At the r2SCAN+rVV10 level, single Sc atom on freestanding 1T-PtSe₂ monolayer with two Se vacancies at nearest sites on opposite faces (transition state for permeation through the layer) shows a distance from the sheet's mid-plane of 1.39 Å, a Bader charge of Sc of 1.64 e, a Hirshfeld moment of Sc of 0.04 μB, a net spin moment of 1 μB, a shortest Sc-Pt distance of 2.46 Å and a deformation energy of the sheet of 1.15 eV.
At the r2SCAN+rVV10 level, one Cs atom on substrate-free monolayer 1H-WSe₂ with a W-centred vacancy complex that includes all six Se neighbours, three from each face (where the adatom comes to rest) (remark: this method missed its lab check) shows a distance from the sheet's mid-plane of 2.93 Å.
According to r2SCAN+rVV10, one Ca atom on free-standing monolayer 1H-MoS2 with three empty S columns about one ring (where it lands) (remark: this method missed its lab check) has a distance from the sheet's mid-plane of 2.64 Å.